Computed values

r2SCAN+rVV10 predicts that a short-circuited Al(111)/wurtzite Al₀.₆₇Sc₀.₃₃N(0001)/Al(111) capacitor (8 cation planes thick, ordered alloy with zigzag chains of the rarer cation, fcc Al strained to fit the film, abrupt single-domain model, with 1/3 O added for each outermost cation at its top interface, polarized away from the top interface, at the interface that the polarization points away from) (remark: not checked against measurements; an electrode reconstructed) has a maximum height of the film's O atoms above its outermost cation plane of 2.84 Å.

r2SCAN+rVV10 gives a short-circuited W(110)/Hf₀.₅Zr₀.₅O₂(001)/W(110) capacitor with a polar Pca2_1 film (8 cation planes thick, ordered alloy, bcc W strained to fit the film, abrupt single-domain model, polarization counted from cubic fluorite, with 1/2 N added for each outermost cation at its top interface, polarized away from the top interface, at the interface that the polarization points away from) (remark: not checked against measurements) a maximum height of the film's O atoms above its outermost cation plane of 1.62 Å.